{"compound": "4H-SiC", "space_group": "P63mc, No. 186", "system": "sulfur substituting for carbon (SC), 4H polytype, charge +1, spin 1/2, on the hexagonal site of C, about Cs symmetry, nucleus: Si with 4 C at 1.88 to 1.90 Å, 2.72 Å from the atom with the most spin", "method": "r2SCAN on HSE06 geometries", "remark": "the isotropic part lacks core polarization", "A_iso(²⁹Si) [MHz]": 5.47, "²⁹Si anisotropic hyperfine parameter b (with A∥ = a + 2b) [MHz]": -2.06}
{"compound": "diamond cubic Si", "space_group": "Fd-3m", "system": "Au on Si's site next to S on Si's site, charge 0, spin 1/2, about Cs symmetry, nucleus: Si with 4 Si at 2.36 to 2.37 Å, 3.8 Å from the atom with the most spin, mean of 2 alike", "method": "r2SCAN on HSE06 geometries", "remark": "the isotropic part lacks core polarization", "A_iso(²⁹Si) [MHz]": -27.0, "²⁹Si anisotropic hyperfine parameter b (with A∥ = a + 2b) [MHz]": -3.67}